Computed values

With HSE06-D3//r2SCAN+rVV10, we obtain for Ta(NtBu)(NEt2)3 adsorbed on bare Si(100), with buckled dimers (p(2×2)) (associative (non-dissociative) adsorption at 0.42 nm⁻²) (remark: the same calculation in r2SCAN+rVV10 missed its lab check; at best metastable, as a reacted form is lower in r2SCAN+rVV10) a binding energy to the surface (negative if bound) of -3.73 eV.

With r2SCAN+rVV10, we obtain for SiHMe3 adsorbed on amorphous SiO2 with 4.1 Si-CH3 per nm² (coverage 0.69 per nm², intact) (remark: not checked against measurements; one small patch, and a learned potential made the glass) a binding energy to the surface (negative if bound) of -0.42 eV.